Calculated properties

DD-r2SCAN gives S on a lattice site (S_{C}) in diamond (C) (in its lowest form at each charge) a relaxation volume (charge +2, Fermi level at the valence band top) of 7.6 Å³, a relaxation volume (charge +2, Fermi level at the conduction band bottom) of 9.3 Å³, a slope of the formation energy with tensile biaxial strain in the (001) plane (charge +2, Fermi level at the valence band top) of -397 meV/% and a slope of the formation energy with tensile strain under uniaxial stress along [110] (charge +2, Fermi level at the valence band top) of -196 meV/%.
r2SCAN predicts that the C interstitial (C_{i}) in cubic Mo3Al in Pm-3n, cubic has a relaxation volume (216-site supercell) of 9.9 Å³ and a distance from the defect atom to the nearest Mo atom of 1.89 Å.
HSE06 gives the Li–O complex (Li_{Al}–O_{N}) in wurtzite AlN in P6_3mc, hexagonal (in its lowest form at each charge) (remark: not checked against measurements) a relaxation volume (charge -1, Fermi level at the valence band top) of 1.5 Å³, a relaxation volume (charge -1, Fermi level at the conduction band bottom) of -5.5 Å³, a slope of the formation energy with tensile biaxial strain in the (001) plane (charge -1, Fermi level at the valence band top) of -158 meV/%, a slope of the formation energy with tensile strain under uniaxial stress along [100] (charge -1, Fermi level at the valence band top, minimum over orientations) of -61 meV/% and a slope of the formation energy with tensile strain under uniaxial stress along [100] (charge -1, Fermi level at the valence band top, maximum over orientations) of -46 meV/%.
r2SCAN gives P on Ni's site in MnP-type NiSi in Pnma (remark: not checked against measurements) a relaxation volume of 8.6 Å³, a slope of the formation energy with tensile biaxial strain in the (001) plane of 1 meV/% and a slope of the formation energy with tensile strain under uniaxial stress along [100] of 82 meV/%.